Computed values

r2SCAN gives monoclinic Sc8P2TeSeS4 (C2/m) a mean distance from Se to its 6 nearest neighbours of 2.585 Å and a mean distance from Te to its 6 nearest neighbours of 2.798 Å.
PBEsol predicts that monoclinic PbCdSn2SeS3 (Cm) has a mean distance from Se to its 6 nearest neighbours of 2.927 Å and a mean distance from S to its 6 nearest neighbours of 2.875 Å.
HSE06 gives monoclinic Mg5Se3STe (Cm) a mean distance from Se to its 6 nearest neighbours of 2.754 Å and a mean distance from S to its 6 nearest neighbours of 2.672 Å.
PBEsol gives monoclinic In8SeS3 (Cm) a mean distance from Se to its 6 nearest neighbours of 2.885 Å and a mean distance from S to its 6 nearest neighbours of 2.821 Å.